Calculated properties

Ti on Si's site with added H near the interface of nitrided SiO2 on the polar faces of 4H-SiC, 3.1 Å into the 4H-SiC from interface 1, the Si face, (0001), of 4H-SiC against nitrided SiO2 / r²SCAN (remark: one site in one model; its depth differs with its charge; not checked against measurements) / passivation reaction energy (negative if exothermic) exchanging atoms with H2 molecules (Fermi level at mid-gap of 4H-SiC) 0.03 eV